First-principles data

Task: estimate the rev-vdW-DF2 result for Bi1 Ge2 Sb1 Te5 (R3m).
Answer: cell volume per atom 31 Å^3/atom

Q: What does BLYP give for In1 N3 Sc1 Y1 (Imm2) (remark: doubtful)?
A: The hole effective mass (harmonic mean over directions) is 0.662 m_e.

Task: estimate the optB88-vdW result for Nb4 Te3 (R$\bar{3}$m).
Answer: theoretical bandgap 0.0 eV

Task: estimate the PET-OMat-S (machine-learned potential) result for RuSi (P63/mmc) (started as wurtzite).
Answer: total energy with respect to the P213 structure 604.2 meV/atom